## alpha-cristobalite SiO2 (101) surface carrying 4.9 × 10¹⁴ single silanols/cm², band of the symmetric Si-O stretch of O bonded to C and Si (mixed with the skeletal bend at Si bonded to C and three O; the higher in wavenumber of 2 such; one mode per cell) at the reacting site after the step O-H* + SiPh(OMe)3 → O-SiPh(OMe)2* + MeOH, 1.6 nm² surface cell
r2SCAN+rVV10 results
remark: the product may have lower forms
mean bond length ⟨r⟩ of the stretching bonds: 1.638 angstrom
Cartesian interatomic force constant along the bond: 23.8 eV/Å²
participation of the named motion in the band: 30 %

## hydroxylated monoclinic HfO2(-111), with 2.3 terminal OH and 2.3 bridging OH per nm², band of the bend of OH bonded to two Hf (the higher in wavenumber of 2 such; one mode per cell) at the reacting site after the step O-H* + SiMe2(NMe2)2 → O-SiMe2(NMe2)* + HNMe2, 1.3 nm² cell
r2SCAN+rVV10 results
remark: not checked against measurements; the product may have lower forms
IR intensity per cell with the field normal to the surface: 11 km/mol

## a-InGaZnO4 (cooling rate 270 K/ps), O atom (neighbours Zn at 1.91 Å (which has 4 O), Zn at 1.95 Å (3 O), Zn at 2.05 Å (4 O), In at 2.23 Å (5 O); 2.68 Å from the defect) at an O vacancy (charge 0; the missing O was bonded to 2 In, 1 Ga and 1 Zn; nearest metals Ga at 1.6 Å, In at 1.9 Å, Zn at 2.0 Å, In at 2.3 Å and In at 3.6 Å)
HSE06 ΔSCF on r2SCAN geometries results
remark: not checked against measurements; a learned potential made the glass
O 1s core-level shift (CLS) from the mean O binding energy in the pristine film: 0.33 eV

## hydroxylated α-Al2O3(0001) with 15.3 bridging OH/nm², reaction O-H* + O-SiH2I* → (O)2SiH2* + HI (later ligand exchange; following O-H* + SiH2I2 → O-SiH2I* + HI; the grafted Si is bonded to one O of the surface), 1.37 nm² supercell
HSE06-D3(BJ)//r2SCAN+rVV10 results
remark: not checked against measurements
ΔEr at the best site identified, products at infinite separation: 0.75 eV

## aqueous cleavage of the Si-H bond of Si(SiH3)3-H (a cluster model of silicon) by water (helped by ethylenediamine), microsolvated by 3 extra waters, 1 mol/L etchant, associative route
ωB97M-V/SMD//B3LYP-D4 results
remark: this method missed its lab check
activation free energy at 25 °C (largest rise from the reactants or any earlier minimum): 90.5 kJ/mol
per-bond log10 TST rate (rate in s⁻¹) for 1 M etchant at T = 25 °C: -3.1
decimal logarithm of the second-order Eyring rate coefficient per bond in dm³ mol⁻¹ s⁻¹ at 25 °C and infinite dilution: -3.1

## In2O3 in the amorphous phase, O atom (bonded to 4 In; 2.76 Å from the defect) at an O vacancy holding one H (charge +1; as H on metal; the missing O was bonded to 3 In; nearest metals In at 2.0 Å, In at 2.2 Å, In at 2.5 Å, In at 3.2 Å and In at 3.7 Å)
HSE06 on r2SCAN geometries results
remark: such values missed their lab check; a learned potential made the glass
oxygen-17 quadrupolar coupling C_Q: -3.64 MHz

## MnP-type NiSi(010) / one sheet of graphene / MnP-type NiSi(010) junction, stacking order bottom→top, 3:16:3 surface-cell matching, strains up to 1.9%, each layer's close-packed direction rotated by 10°, then 10°, relative to the one beneath, sheet aligned by its zigzag rows
LAK + Landauer transport results
remark: the same calculation in r2SCAN missed its lab check on sharp joins of pure metals; an idealized interface; may not be converged; a lower structure may exist
resistance-area product: 5.11 fΩ m²
mean electron reflectivity: 74.0 %
area-normalised Landauer conductance, G/A: 0.1447 ×10¹⁵ S/m²

## ScCu2Si2 [I4/mmm], r2SCAN structure
r2SCAN + Boltzmann transport with a constant relaxation time results
remark: this method missed its lab check on Hall coefficients for a constant mean free path
low-field Hall coefficient R0 for H ∥ a at T = 295 K: 2.15 ×10⁻¹⁰ m³/C
low-field ordinary Hall coeff. (295 K, B ∥ c, n-type negative): 0.563 ×10⁻¹⁰ m³/C
direction-averaged ordinary low-field Hall coefficient RH at 295 K (negative for electrons): 1.62 ×10⁻¹⁰ m³/C